Simulation summary

According to r2SCAN, In₄Ca₃Ge₂ (P6̄2m) has a V/N of 25.3 Å3/atom.